gas-phase reaction Al2I6 → 2 AlI3 by PBE0-D3(BJ) (remark: not checked against measurements) → enthalpy of dissociation at 298 K 116.2 kJ mol⁻¹, reaction entropy at 298 K and 1 bar 180 J/(mol K)
the gas-phase reaction [Zn(OMe)2]2 → 2 Zn(OMe)2 by ωB97M(2)//PBE0-D3(BJ) (remark: not checked against measurements) → dissociation enthalpy at 298 K 169.4 kJ mol⁻¹
gas-phase reaction [ZnHF]2 → 2 ZnHF by ωB97M-V//PBE0-D3(BJ) (remark: not checked against measurements) → dissociation enthalpy at 298 K 124.3 kJ mol⁻¹, Gibbs energy change on reaction at 298 K and 1 bar 84 kJ mol⁻¹, Gibbs energy change on reaction at 500 K and 1 bar 57 kJ mol⁻¹, Gibbs energy change on reaction at 700 K and 1 bar 30 kJ mol⁻¹
gas-phase reaction [Zr(SiH3)4]2 → 2 Zr(SiH3)4 by ωB97M(2)//PBE0-D3(BJ) (remark: not checked against measurements; a species has a lower, rearranged form) → dissociation enthalpy at 298 K 483.9 kJ mol⁻¹
gas-phase reaction [LaF3]2 → 2 LaF3 by ωB97M(2)//PBE0-D3(BJ) (remark: not checked against measurements) → dissociation enthalpy at 298 K 222.3 kJ mol⁻¹
gas-phase reaction [AlMe2Cl]2 → 2 AlMe2Cl by ωB97M-V//PBE0-D3(BJ) → dissociation enthalpy at 298 K 129.0 kJ mol⁻¹, Gibbs energy change on reaction at 298 K and 1 bar 72 kJ mol⁻¹, Gibbs energy change on reaction at 500 K and 1 bar 34 kJ mol⁻¹, Gibbs energy change on reaction at 700 K and 1 bar -3 kJ mol⁻¹
the gas-phase reaction Ta2Cl10 → 2 TaCl5 by ωB97M(2)//PBE0-D3(BJ) (remark: not checked against measurements) → enthalpy of dissociation at 298 K 74.7 kJ mol⁻¹
gas-phase reaction [Pb(OiPr)2]2 → 2 Pb(OiPr)2 by ωB97M(2)//PBE0-D3(BJ) (remark: not checked against measurements) → dissociation enthalpy at 298 K 179.9 kJ mol⁻¹
gas-phase reaction Rh2Cl6 → 2 RhCl3 by RPBE//PBE0-D3(BJ) (remark: not checked against measurements; a ground state's spin is unsure) → enthalpy of dissociation at 298 K 84.8 kJ mol⁻¹
gas-phase reaction [InH]2 → 2 InH by CCSD(T)//PBE0-D3(BJ) (remark: not checked against measurements) → dissociation enthalpy at 298 K 111.9 kJ mol⁻¹
gas-phase reaction [BH2(vinyl)]2 → 2 BH2(vinyl) by ωB97M(2)//PBE0-D3(BJ) (remark: not checked against measurements) → dissociation enthalpy at 298 K 120.0 kJ mol⁻¹
gas-phase reaction [In(OH)3]2 → 2 In(OH)3 by r2SCAN-D4//PBE0-D3(BJ) (remark: not checked against measurements) → dissociation enthalpy at 298 K 204.4 kJ mol⁻¹
gas-phase reaction Ti2I8 → 2 TiI4 by CCSD(T)//PBE0-D3(BJ) (remark: not checked against measurements) → enthalpy of dissociation at 298 K 22.5 kJ mol⁻¹
gas-phase reaction [InCl2(SH)]2 → 2 InCl2(SH) by r2SCAN-D4//PBE0-D3(BJ) (remark: not checked against measurements) → dissociation enthalpy at 298 K 142.8 kJ mol⁻¹
gas-phase reaction [AlH2(OH)]2 → 2 AlH2(OH) by CCSD(T)//PBE0-D3(BJ) (remark: not checked against measurements) → dissociation enthalpy at 298 K 234.1 kJ mol⁻¹
gas-phase reaction [CuBr]2 → 2 CuBr by ωB97M-V//PBE0-D3(BJ) (remark: not checked against measurements) → dissociation enthalpy at 298 K 214.4 kJ mol⁻¹, Gibbs energy change on reaction at 298 K and 1 bar 172 kJ mol⁻¹, Gibbs energy change on reaction at 500 K and 1 bar 143 kJ mol⁻¹, Gibbs energy change on reaction at 700 K and 1 bar 114 kJ mol⁻¹